Crystal & Symmetry & Method & Result \\
\hline
LaCu3P2 & C2/m & r2SCAN & 44 component of the elastic stiffness tensor in Voigt notation 40.6 GPa; 55 component of the elastic stiffness tensor in Voigt notation 44.0 GPa; 66 component of the elastic stiffness tensor in Voigt notation 35.0 GPa; 15 component of the elastic stiffness tensor in Voigt notation 7.0 GPa; 25 component of the elastic stiffness tensor in Voigt notation 27.5 GPa; 35 component of the elastic stiffness tensor in Voigt notation 7.0 GPa \\
Fe4Al11 & P-1 & r2SCAN & 44 component of the elastic stiffness tensor in Voigt notation 83.0 GPa; 55 component of the elastic stiffness tensor in Voigt notation 70.9 GPa; 66 component of the elastic stiffness tensor in Voigt notation 76.9 GPa; 14 component of the elastic stiffness tensor in Voigt notation -2.3 GPa; 15 component of the elastic stiffness tensor in Voigt notation 18.6 GPa; 16 component of the elastic stiffness tensor in Voigt notation 6.7 GPa \\